| crystal | symmetry | theory | result |
|---|---|---|---|
| LiPd2H2 | I4/mmm | linear response in r²SCAN | dimensionless e-ph coupling constant 0.47 |
| orthorhombic TiP2S6 | Fdd2 | r²SCAN+rVV10 | density ρ 2.25 g/cm3; signed distance to the hull of all other phases (positive above) -35 meV per atom; cohesive energy E_c 4.07 eV/atom |